## K<sub>2</sub>Li(NH<sub>2</sub>)<sub>3</sub> (#84), holes
HSE06 + spin-orbit coupling results
remark: The holes are so heavy that they may hop rather than move in bands, which the calculation assumes
S (300 K, doping 1e+18 cm⁻³): 771 uV/K
S (300 K, doping 1e+19 cm⁻³): 572 uV/K
S (300 K, doping 1e+20 cm⁻³): 374 uV/K
S (300 K, doping 1e+21 cm⁻³): 177 uV/K

## InGa5As4 (R3m), holes
r2SCAN + spin-orbit coupling results
remark: The undoped crystal's own electrons and holes change the coefficient by 10 μV/K or more up to 10²⁰ per cm³ at 300 K, up to 10²⁰ at 600 K and up to 10²⁰ at 900 K, and the second set's often at heavier doping and lower temperature too. Those values, of which some even have their sign reversed, hang on the overlap, and on giving electrons and holes the same relaxation time. r2SCAN can close a real gap. HSE06 gives these bands no gap
S (300 K, doping 1e+18 cm⁻³): -4 uV/K
S (300 K, doping 1e+19 cm⁻³): -4 uV/K
S (300 K, doping 1e+20 cm⁻³): -3 uV/K
S (300 K, doping 1e+21 cm⁻³): -1 uV/K